Calculated properties

tetragonal zinc thiogallate (P-42m) was studied in PBEsol, where its calculated energy gap equals 2.06 eV.
hexagonal As1 Rb1 Zn1 (P6_3/mmc) was studied in HSEsol, where its calculated energy gap equals 1.01 eV.
tetragonal Ge1 Mo2 Si1 Ti2 (P4mm) was studied in HSE06, where its calculated energy gap equals 0.00 eV.
A sheet of Ga2TeSe was studied in r2SCAN, where its calculated energy gap equals 1.73 eV.
Within HISS, an atomically thin sheet of Ga2 Mg2 S5 (two layers, parallel, S over Ga) is found to have a calculated energy gap of 3.01 eV.
Within LDA (VWN), tetragonal Ir1 Pt1 Rh6 (P4/mmm) (1 + 1 superlattice) is found to have a calculated energy gap of 0.00 eV.
Within HSE06, trigonal Al1 Ni2 Sn2 (P-3m1) is found to have a calculated energy gap of 0.00 eV.
hexagonal Au4 Pd1 Sr1 (P-6m2) was studied in r2SCAN, where its calculated energy gap equals 0.00 eV.
Within TASK, orthorhombic Pd3 S1 (Cmcm) is found to have a calculated energy gap of 0.00 eV.
Within HSE06, rhombohedral Cr1 Cu2 Sb1 Te4 (R-3m) (1 + 1 superlattice) is found to have a calculated energy gap of 0.54 eV.
tetragonal Ge1 Hf1 N2 O1 (I4mm) was studied in SCAN, where its calculated energy gap equals 0.40 eV.
tetragonal Fe6 Ge1 Si1 (P-4m2) (2 + 2 superlattice) was studied in PBEsol, where its calculated energy gap equals 0.00 eV.
Within HSE06, T-YTaO4 (I41/a) is found to have a calculated energy gap of 5.99 eV. Experimentally, YTaO4 (phase not stated) has an optical gap of 5.2 eV (luminescence excitation spectrum).
Within HSE06, monoclinic Al1 In1 K2 Sb2 (Cm) (3 + 3 superlattice) is found to have a calculated energy gap of 0.58 eV.
Within HSE06, tetragonal C1 Mg1 Zn1 (P4/mmm) (2 + 2 superlattice) is found to have a calculated energy gap of 1.10 eV.
tetragonal As1 Bi1 In2 (P-4m2) was studied in HSE06, where its calculated energy gap equals 0.00 eV.